Formula & Space group & System & Theory & D(E) averaged from about 0.4 eV below to about 0.4 eV above E$_F$ [states/eV per atom] \\
\hline
TaMoN$_2$ (tantalum molybdenum nitride) & No. 156 & P substituting for N (site 2 of 4), 1 out of 16 & GGA-PBEsol & 0.323 \\
Ba2TiNbO6 & P4/mmm & neutral H interstitial, 30-atom cell & optB88-vdW & 0.244 \\